Calculated properties

When a neutral Cl vacancy (site 2 of 3) in HMnCl3 [P-1] (30-atom cell, from the pure elements) is calculated with r2SCAN+rVV10 (remark: not the ground state), the defect formation enthalpy ΔHf is 4.10 eV.
We ran r²SCAN on a neutral silicon antisite on the ruthenium site in Sc₃Ru₃Ge₂Si [P6̄2m] (27-atom cell, chemical potentials of the pure elements) and found that its defect formation enthalpy ΔHf is 1.95 eV.
We ran PBEsol on a neutral zirconium monovacancy (4-fold site) in Zr₆PtGe₂ [P31m] (27-atom cell, chemical potentials of the pure elements) and found that its defect formation enthalpy ΔHf is 2.56 eV.
When a neutral ruthenium monovacancy in LaRu₂Zn₂C [P4/mmm] (24-atom cell, chemical potentials of the pure elements) is calculated with MS-PBEl (remark: doubtful: it includes the strain energy of another functional's geometry), the defect formation enthalpy ΔHf is 2.24 eV.
When a neutral Al vacancy (2-fold site) in SrAg2Al5 [Immm] (32-atom cell, from the pure elements) is calculated with PBEsol, the defect formation enthalpy ΔHf is 0.79 eV.
When a neutral indium monovacancy (site 5 of 5) in In₈N₃As₅ [Pmm2] (32-atom cell, chemical potentials of the pure elements) is calculated with r²SCAN, the defect formation enthalpy ΔHf is 2.95 eV.
When a neutral silver antisite on the tungsten site in W₃Ag [Pm3̄m] (32-atom host supercell, W-rich regime) is calculated with HSE06 (remark: doubtful: it includes the strain energy of another functional's geometry), the defect formation enthalpy ΔHf is -1.75 eV.
When a neutral Li interstitial in LaY3O6 [R3] (30-atom cell, from the pure elements) is calculated with MACE-MPA-0 (machine-learned potential), the defect formation enthalpy ΔHf is 0.30 eV.
We ran r²SCAN on a neutral Se-on-Te antisite in Zr3SSe4Te [P3m1] (36-atom cell, from the pure elements) (remark: doubtful: it includes the strain energy of another functional's geometry) and found that its defect formation enthalpy ΔHf is -0.81 eV.
We ran r2SCAN+SOC on a neutral strontium self-interstitial in Ba₅Sr₄ [I4/mmm] (27-atom host supercell, Ba-rich regime) (remark: doubtful: it includes the strain energy of another functional's geometry) and found that its defect formation enthalpy ΔHf is 1.82 eV.
When a neutral nickel monovacancy (site 1 of 3) in ScNi₇ [P6̄m2] (24-atom host supercell, Sc-rich regime) is calculated with r²SCAN (remark: doubtful: it includes the strain energy of another functional's geometry), the defect formation enthalpy ΔHf is 1.84 eV.
We ran SG4 on a neutral carbon monovacancy (site 4 of 4) in AgC₄NH₃I [P1̄] (60-atom cell, chemical potentials of the pure elements) (remark: doubtful: it includes the strain energy of another functional's geometry) and found that its defect formation enthalpy ΔHf is 3.11 eV.